Simulation summary

At the r2SCAN+U level, AcVO₃ (space group Imma) shows an average volume per atom of 12.6 Å³/atom.
According to r2SCAN+U, U₂AmO₆ (space group P2) has an average volume per atom of 13.5 Å³/atom.
According to r²SCAN, CeSbO₄Cl (space group C2/m) has an average volume per atom of 17.6 Å³/atom.
According to r²SCAN, V₆RuSi (space group Pm3̄) has an average volume per atom of 13.1 Å³/atom.
According to r²SCAN, Li₆LaPd₂ (space group P4/mmm) has an average volume per atom of 19.7 Å³/atom.
According to r²SCAN, Ag₆PbF₁₂ (space group R3̄) has an average volume per atom of 15.4 Å³/atom.
At the r2SCAN+U level, HgCoPu₂O₈ (space group Cmmm) shows an average volume per atom of 13.4 Å³/atom.
At the r²SCAN level, Mg₂Pt₃Ga₅ (space group Cmc2₁) shows an average volume per atom of 16.9 Å³/atom.
According to r2SCAN+rVV10, CaSb₆S₈I₄ (space group P1̄) has an average volume per atom of 29.5 Å³/atom.
According to r2SCAN+rVV10, RbPbInCl₆ (space group P3̄1c) has an average volume per atom of 32.5 Å³/atom.
According to r²SCAN, La₄Sn₂As (space group I4̄2d) has an average volume per atom of 32.2 Å³/atom.
According to r²SCAN, TlZr₂TaO₈ (space group Cmmm) has an average volume per atom of 12.9 Å³/atom.